Simulation summary

Formula; Symmetry; System; Method; Remark; Result
wurtzite GaN; -; phosphorus at the nitrogen position next to a fluorine interstitial defect (P(N)–F(i)), charge state -1; r2SCAN; -; "Ga Bader charge (one atom, 1.8 Å from the defect center) 1.52 e; average Bader charge of 2 Ga atoms 2.2 Å from the defect center 1.43 e; average Bader charge of 4 N atoms 2.7 Å from the defect center -1.60 e; average Bader charge of 2 Ga atoms 2.8 Å from the defect center 1.70 e; Ga Bader charge (one atom, 3.0 Å from the defect center) 1.63 e; Ga Bader charge (one atom, 3.3 Å from the defect center) 1.40 e"
aluminum oxide (Al2O3); R-3c; corundum structure, uniaxial tension along [0001], all other stress components relaxed; r2SCAN; -; "lateral strain ε_lat parallel to [2-1-10] at 1% axial extension -0.2 %; lateral strain ε_lat parallel to [2-1-10] at 2.5% axial extension -0.4 %; lateral strain ε_lat parallel to [2-1-10] at 5% axial extension -0.8 %; lateral strain ε_lat parallel to [2-1-10] at 7.5% axial extension -1.1 %; lateral strain ε_lat parallel to [2-1-10] at 10% axial extension -1.3 %; lateral strain ε_lat parallel to [2-1-10] at 12.5% axial extension -1.6 %"
aqueous equilibrium C6H21N4³⁺ ⇌ C6H20N4²⁺ + H⁺; -; ligand, in any protonation state: triethylenetetramine; r²SCAN-D4/SMD//B3LYP-D4 with no outer waters and a literature proton hydration energy; "the same calculation in ωB97M-V/SMD missed its lab check; the method's mean absolute error on like measurements is 3.4 log units"; acid dissociation exponent at 25 °C 4.7
aqueous conversion of [Fe(C2H5O7P2)(OH)(H2O)3]⁻ (octahedral, sextet, ligand bound by 2 phosphoryl O, protonated at alcohol O and phosphoryl O) to [Fe(C2H6O7P2)(OH)2(H2O)2]⁻ (octahedral, sextet, ligand bound by 2 phosphoryl O, protonated at alcohol O and phosphoryl O ×2); -; "balanced by liquid water; ligand, in any protonation state: 1-hydroxyethane-1,1-diphosphonate"; ωB97M-V/SMD//B3LYP-D4 with no outer waters; not checked against measurements; ΔG° at 25 °C 22.4 kJ/mol
Dy-doped, O-deficient tetragonal HfO2 (P42/nmc) with Dy on 6.25% of cation sites and compensating vacancies on 1.56% of O sites; -; unstressed, disorder represented by a single Hf30Dy2O63 quasirandom cell; r2SCAN; "the same calculation in r2SCAN+rVV10 missed its lab check; the tetragonal cell is distorted, and is tetragonal only on average; linear only in small fields; the atoms moved further after the cell was relaxed, which leaves some stress"; "mean strain-clamped static permittivity, electronic plus ionic 42.6; lowest principal static dielectric constant at constant strain 19.7; intermediate principal clamped static permittivity ε^S 40.5; largest principal static relative permittivity ε^S 67.6"
HF2⁻ attack on the H-rich nitride or polysilazane model cluster SiH2(NH2)-NHSiH3 in water with rupture of the Si–N bond; -; extra explicit waters: 3, etchant: 1 M, mechanism: associative; LC-ωPBE-D3(BJ)/SMD//B3LYP-D4; this method missed its lab check; "complexation free energy at 25 °C (reactant complex minus separated reactants) 21.9 kJ/mol; G(TS1) − G(separated reactants) for Si–F formation at 25 °C 37.1 kJ/mol; Gibbs free energy at 25 °C of adduct intermediate Int1 referenced to the infinitely separated reactants -33.8 kJ/mol; Gibbs free energy change ΔG on going from the separated reactants to the second TS (Si–F bond formation) at 25 °C 12.5 kJ/mol; Gibbs free energy of the second intermediate (adduct) relative to the separated reactants at 25 °C -6.3 kJ/mol; TS3 free energy referenced to the free reactants (H transfer, 25 °C) 3.3 kJ/mol"
a-InGaZnO4; -; "O atom (bonded to 2 In and 1 Zn; to 2 In and 2 Zn without the defect; 2.70 Å from the defect) at interstitial H (charge +1; as a hydroxyl; nearest metals Zn at 2.5 Å, In at 2.6 Å, Ga at 3.0 Å, In at 3.0 Å and In at 3.2 Å)"; LAK on r²SCAN geometries; "such values missed their lab check; a learned potential made the glass; includes a lasting rearrangement of the glass"; C_Q(¹⁷O) 3.79 MHz
the gas-phase protolysis SiH2I2 + HCOOH → SiH2IOCHO + HI; -; -; transition-state theory with Eckart tunneling on CCSD(T)//ωB97X-D3(BJ); "the same calculation in ωB97M-V missed its lab check on rates; its basis overbinds saddles with such heavy atoms, so the barrier is probably too low"; "log₁₀ of the second-order rate constant (cm³ molecule⁻¹ s⁻¹) in the infinite-pressure limit at 100 °C -25.0; log₁₀ of the second-order rate constant (cm³ molecule⁻¹ s⁻¹) in the infinite-pressure limit at 200 °C -22.8; log₁₀ of the second-order rate constant (cm³ molecule⁻¹ s⁻¹) in the infinite-pressure limit at 300 °C -21.3; log₁₀ of the second-order rate constant (cm³ molecule⁻¹ s⁻¹) in the infinite-pressure limit at 400 °C -20.3"